[DFT (PBEsol)] Cs4HITe in I4mm, neutral Cs vacancy (next to 2 H), 35-atom cell: theoretical largest energy gap near the Fermi level = 2.198 eV, theoretical ε(lowest unoccupied) − ε(highest occupied) = 0.000 eV